CaY2S3 [P-3m1] | r²SCAN | visible transmittance T_vis at a film thickness of 10 nm 74 % | width of the hyperbolic frequency range 0.68 eV | average interband ε₂ between 800 and 2500 nm 13